Calculated properties

Si(100)-(2×1), with one H on each dimer atom, band of the bend of CH bonded to two C and Hf (mixed with the rock of CH3 bonded to N; the 2nd highest in wavenumber of 6 such; one mode per cell) at the reacting site after the step Si-H* + HfCp(NMe2)3 → Si-Hf(C5H5)(NMe2)2* + HNMe2, 1.2 nm² cell by rev-vdW-DF2 (remark: not checked against measurements; the product may have lower forms) => infrared intensity (per cell, field normal to the surface) 0.1 km/mol
normal spinel MgAl2O4, point defect F_O, in the growth that favours it most, with chemical potentials relative to the elements of -5.4 eV for F and -5.51 eV for O by r2SCAN with HSE06 band edges (remark: not checked against measurements) => formation energy with Fermi level at valence band top (charge +1) -3.87 eV, formation energy with Fermi level at valence band top (charge -1) 10.05 eV, formation energy with Fermi level in mid gap -0.28 eV
InGaZnO4 (amorphous, low density, 5.24 g/cm³), O atom (bonded to 3 In and 1 Ga at 1.91 to 2.23 Å), defect-free, quenched sample 8 by r²SCAN (remark: such values missed their lab check; a learned potential made the glass) => quadrupole coupling C_Q of ¹⁷O -1.84 MHz, field-gradient asymmetry η 0.85
hydroxylated monoclinic HfO2(-111) slab carrying 2.3 bridging and 2.3 terminal OH groups per square nanometer, band of the skeletal bend at Mo bonded to five C and O (mixed with the skeletal bend at C bonded to Mo and O; skeletal bend at O bonded to C and Hf; the 2nd highest in wavenumber of 3 such; 2 modes per cell) at the reacting site after the step Mo(CO)6 → Mo(CO)5* + CO, 1.3 nm² cell by rev-vdW-DF2 (remark: such values missed their lab check in r2SCAN+rVV10; the product may have lower forms) => harmonic wavenumber (intensity-weighted mean) 592 cm-1